[r²SCAN] Pca2₁ ZrO2 with 12.5% Ti on the cation sites, (001) film, -2% epitaxial strain, one Zr28Ti4O64 SQS supercell (remark: not checked against measurements): calculated electronic band gap (counting any defect levels) = 3.35 eV
[G0W0@r2SCAN on r2SCAN+rVV10 geometries] AlN in the wurtzite structure, variable-cell relaxation to zero stress (remark: the same calculation in HSE06 missed its lab check): calculated electronic band gap = 6.42 eV
[HSE06 on r2SCAN+rVV10 geometries] Pca2₁ Hf0.5Zr0.5O2 with 6.25% Si on the cation sites, (001) film with ε_xx = ε_yy = -3% in the film plane, one Hf15Zr15Si2O64 SQS supercell, all polar units switched together via the tetragonal phase: calculated electronic band gap (at the transition state) = 5.91 eV
[LDA] Gd-doped wurtzite GaN with Gd on 16.7% of cation sites, (0001) film, -1% epitaxial strain, one Ga40Gd8N48 SQS supercell (remark: the same calculation in HSE06 missed its lab check; 4f levels left out): calculated electronic band gap (counting any defect levels) = 1.97 eV